Calculations on Y_Hf–V_O complex at the 180° (010) domain wall in orthorhombic Pca2_1 Hf<sub>0.5</sub>Zr<sub>0.5</sub>O<sub>2</sub> (with the tetragonal pattern reversed and the polar layers in register, which is locally Pbca, cations ordered in planes that alternate along c, charge +1, defect at (0, 0, 0) and (0.25, -0.25, 0.25) of the non-polar parent's cell, 3-fold O site, one defect per 53 Å² of wall) with r2SCAN+rVV10 (remark: not checked against measurements; uncorrected for its images' field, which can attract the wall) yield a defect binding energy at the domain wall, where positive values favor binding of 0.031 eV and an abs(ΔE) between the two domains of 0.000 eV.
With PBEsol on r2SCAN+rVV10 geometries, we obtain for an O vacancy at the 180° domain wall on (21-30) in wurtzite ZnO (kinked IDB*, kink spacing 2½ cells, migrating by kink motion, charge state +2, one defect per 89 Å² of wall) (remark: not checked against measurements; uncorrected for its images' field, which can attract the wall) a defect binding energy at the domain wall, where positive values favor binding of 0.234 eV and an abs(ΔE) between the two domains of 0.000 eV.